[PET-OMat-S (machine-learned potential)] AuAg3 (Pmmn), -2.4% uniaxial strain along [010]: strain energy per atom = 3.149 meV/atom, axial stress under uniaxial loading (tensile positive) = -2.368 GPa
[PET-MAD-S 1.6+D3(BJ) (machine-learned potential)] Ti2Pt2GeSi (R3m), +1% biaxial strain in the (11-20) plane: strain energy per atom = 2.766 meV/atom, average in-plane stress (tensile positive) = 2.680 GPa
[PET-OMat-S (machine-learned potential)] Sn3Ge5 (Cm), +2.25% shear strain between [010] and [100]: strain energy per atom = 1.013 meV/atom, σ_shear = 0.508 GPa
[DFT (PBE)] Ba2TiSnO6 (P4/mmm), +1.2% uniaxial strain along [001]: strain energy per atom = 1.162 meV/atom, axial stress under uniaxial loading (tensile positive) = 2.419 GPa
[PET-OMAD-S (machine-learned potential)] Al6Se5S, 2D sheet, +0.5% biaxial strain in its plane: strain energy per atom = 0.408 meV/atom, mean normal membrane stress (tension positive) = 0.435 N/m
[PET-OMAD-S (machine-learned potential)] Hf3Si3N8 (R3), +1.12% shear strain between [0001] and [1-100]: strain energy per atom = 0.365 meV/atom, σ_shear = 0.891 GPa
[PET-OMat-S+D3(BJ) (machine-learned potential)] cesium hexachlorohafnate (Cs2HfCl6) (Fm-3m), -1.5% biaxial strain in the (110) plane: strain energy per atom = 1.095 meV/atom, average in-plane stress (tensile positive) = -0.366 GPa
[DFT (PBE)] HfTiAs2Br2, 2D sheet, +2% biaxial strain in its plane: strain energy per atom = 5.522 meV/atom, mean normal membrane stress (tension positive) = 1.173 N/m
[GFN1-xTB (tight binding)] Ga2AlPAs2 (Cm), -2% biaxial strain in the (001) plane: strain energy per atom = 6.351 meV/atom, average in-plane stress (tensile positive) = -2.303 GPa
[DFT (LDA)] In2AlSb3 (P3m1), -2% uniaxial strain along [11-20]: strain energy per atom = 3.055 meV/atom, axial stress under uniaxial loading (tensile positive) = -1.419 GPa
[DFT (PBEsol)] Nb2TiWO8 (Cm), +1.5% uniaxial strain along [001] (remark: doubtful): strain energy per atom = 1.160 meV/atom
[PET-OMAD-S (machine-learned potential)] hexagonal cesium magnesium trichloride, -3% biaxial strain in the (0001) plane: strain energy per atom = 6.609 meV/atom, average in-plane stress (tensile positive) = -1.415 GPa